Simulation summary

antimony telluride, struck Sb lattice atom, tetradymite structure, bonded to 6 Te, 140-atom cell at 0 K, at r2SCAN+rVV10's lattice, kicked about 3° off [10-10], 42° from pointing at a bonded neighbour, on a line that passes 2.1 Å from the Te atom 2.4 Å ahead, one trajectory after a recoil of 9.95 eV; r2SCAN molecular dynamics (remark: an atom ends near the limit at which its site counts as vacant); number of vacant Sb sites left: 1; number of vacant Te sites left: 0.00